Simulation summary

HSE06 predicts that an O vacancy with added H near the interface of Al2O3 on 4H-SiC(0001) (0.8 Å into the amorphous Al2O3 from interface 1, the Si face, (0001), of 4H-SiC against Al2O3) (remark: one site in one model; the passivant doesn't stay bonded at the defect; this method missed its lab check) has an isotropic hyperfine coupling constant A_iso of the 29Si nucleus with the most spin density, charge state +2 of -338.1 MHz.
HSE06 gives an O vacancy with added F near the interface of HfO2/SiO2 on Si(001) (model 2) (0.0 Å into the Si from interface 1, the upper (001) face of Si against SiO2) (remark: one site in one model; this method missed its lab check) an isotropic hyperfine coupling constant A_iso of the 29Si nucleus with the most spin density, charge state 0 of -315.0 MHz.
HSE06 gives the (V_O + H) complex near the SiO2/Si0.75Ge0.25(110) interface with Si0.75Ge0.25 coherently strained to Si (0.3 Å into the amorphous SiO2 from interface 1) (remark: one site in one model; this method missed its lab check) an isotropic hyperfine coupling constant A_iso of the 29Si nucleus with the most spin density, charge state 0 of -316.1 MHz.
HSE06 predicts that Na interstitial near the SiO2/Si3N4 interface (4.4 Å into the amorphous Si3N4 from interface 2, bonded to 4 N at charge +1, bonded to 4 N at charge -1) (remark: one site in one model; this method missed its lab check) has an isotropic hyperfine coupling constant A_iso of the 29Si nucleus with the most spin density, charge state 0 of -306.5 MHz.